Computed values

Compound; Space group; System; Theory; Remark; Smallest-magnitude principal component of A(²⁷Al) [MHz]; Aluminum-27 A-tensor principal value ranked second by magnitude [MHz]; Principal ²⁷Al hyperfine coupling of largest magnitude [MHz]
wurtzite AlN; P63mc; Ca on Al's site next to Si on Al's site, charge +1, spin 1/2, about C1 symmetry, nucleus: Al with 4 N at 1.86 to 1.90 Å, 1.9 Å from the atom with the most spin, the higher in isotropic coupling's size of 2 such; HSE06; the isotropic part lacks core polarization; -26.7; -28.9; -29.7